monoclinic HfO2, Sc–N defect pair (Sc_{Hf}–N_{O}), charge +1, spin 1/2, on the O site with 3 Hf at a mean 2.08 Å, about C1 symmetry, nucleus: N with 1 O at 1.39 Å, 1 Sc at 2.13 Å and 1 Hf at 2.22 Å, part of the defect and with the most spin; PBEsol on HSE06 geometries; isotropic part of the nitrogen-14 hyperfine tensor 21.5 MHz; ¹⁴N anisotropic hyperfine constant b (A∥ = a + 2b) 36.1 MHz; ¹⁴N quadrupole coupling constant e²qQ/h -6.78 MHz; integrated spin magnetization in the atom's Voronoi volume 0.716 electrons
diamond cubic Si, B–Al defect pair (B_{Si}–Al_{Si}), overall spin moment 0 μB when the defect charge is 0, 1 μB when it is -1; HISS (remark: this method missed its lab check); (0/-) CTL above the VBM 0.23 eV; (0/-) CTL below the CBM 1.19 eV
first transition state in the aqueous cleavage of the Si-C bond of SiF3-C2H5 (a cluster model of a low-k film, as made or after a plasma) by HF2⁻, 3 further explicit waters, etchant at 1 mol/L, associative path; at this point: Si-F forms; B3LYP-D4/C-PCM; Si–C(leaving group) distance 1.841 Å; absolute value of the imaginary frequency 84 cm^-1; d(Si–F) of the forming bond 2.358 Å; angle between the incoming and leaving groups at the reaction center 85 deg
amorphous In-Ga-Zn-O (In:Ga:Zn = 1:1:4), O atom (bonded to 2 In and 2 Zn; 3.36 Å from the defect) at an O vacancy (charge +2; the missing O was bonded to 1 In and 2 Zn; nearest metals Zn at 1.9 Å, Zn at 2.2 Å, Zn at 2.6 Å, In at 3.0 Å and In at 3.4 Å); r2SCAN meta-GGA (remark: such values missed their lab check; a learned potential made the glass); C_Q (e²qQ/h) of ¹⁷O -2.37 MHz; ηQ 0.79
gallium- and lutetium-codoped wurtzite AlN, with 16.7% and 16.7% of cation sites occupied, respectively, stress-free, one Al32Ga8Lu8N48 SQS, most favourable unconstrained ferroelectric reversal path identified in a cell of 48 f.u.; HSE06 on r2SCAN+rVV10 geometries; calculated band gap Eg (at the transition state) 4.0 eV
GaAl3P4 [P-43m], Gd on Ga's site, an ordered alloy; r2SCAN with HSE06 band edges; only stable charge state q 0.00 e
clean AlN(10-10), Si atom (bonded to N and 3 C; one of 2 alike) of intact adsorbed SiMe3(NHSiMe3), areal coverage of 0.59 per square nanometer; PBEsol ΔSCF on r2SCAN+rVV10 geometries (remark: not checked against measurements; at best metastable, as a reacted form is lower); Si 2p3/2 binding energy shift referenced to Si bonded to N and 3 C in gaseous SiMe3(NHSiMe3) 0.67 eV
C vacancy near the SiO2/4H-SiC(1-100) interface, in 4H-SiC, d = 2.1 Å from interface 2, site CN = 4 (Si); HSE06 hybrid DFT (remark: one site in one model; this method missed its lab check); Et − Ev (0/-1), 4H-SiC 2.63 eV; 0/-1 transition level below the CBM of 4H-SiC 0.51 eV; (0/-1) charge transition level above the VBM of amorphous SiO2 5.12 eV; (0/-1) charge transition level below the CBM of amorphous SiO2 2.35 eV; Et − Ev (-1/-2), 4H-SiC 2.90 eV; -1/-2 transition level below the CBM of 4H-SiC 0.23 eV
wurtzite ZnO [P63mc], Ru on Zn's site, net spin 0 μB at charge +2 and 1 μB at charge +1, in a metastable form at charge +1; r2SCAN meta-GGA (remark: a lower electronic state was found; from an extrapolated curve; such values missed their lab check); lattice relaxation energy in charge state +1, starting from the relaxed structure of charge state +2 0.83 eV; Huang-Rhys parameter for charge state +1, from the relaxed geometry of charge state +2 25
amorphous In-Zn oxide (In:Zn = 1:5), In atom (neighbours O at 2.07, 2.17, 2.23, 2.41 and 2.45 Å; H at 1.78 Å; nearest metal Zn at 2.98 Å; 1.78 Å from the defect) at interstitial H (charge -1; as H on metal; nearest metals In at 1.8 Å, Zn at 2.7 Å, In at 2.8 Å, Zn at 2.9 Å and Zn at 2.9 Å); r2SCAN meta-GGA (remark: not checked against measurements; a learned potential made the glass; usually not the lowest form at this charge; includes a lasting rearrangement of the glass; without the cell's charged background, about 0.2 eV higher per unit of positive charge; with the core hole its sign may differ); initial-state contribution to the In 1s binding energy shift from the average over In atoms in the defect-free film 0.03 eV; initial-state ΔBE(In 1s) vs. the same atom without the defect -0.20 eV
rhombohedral BaTiO3, Bi-for-Ba substitution; DD-RSH-CAM; emission bandwidth at room temperature for hole capture by a center of charge 0 0.73 eV
an adlayer of OH on Al/Cu-terminated θ-CuAl2(101), 1.41 nm² cell; optB88-vdW//rev-vdW-DF2 (remark: not checked against measurements); average formation energy per adsorbed species at 0.7 per square nanometre, relative to H2O and H2 in the gas phase -1.27 eV